Computed values

compound & system & functional & remark & passivation reaction energy (negative if exothermic) exchanging atoms with trigonal Se and N2 molecules (Fermi level at mid-gap of amorphous Si3N4) [eV] \\
\hline
N dangling bond (backed by two Si) with Se in place of the N near the interface of SiO2 on Si3N4 & depth in a-Si$_3$N$_4$ = 4.4 Å, relative to interface 1 & HSE & one site in one model; not checked against measurements & -0.03 \\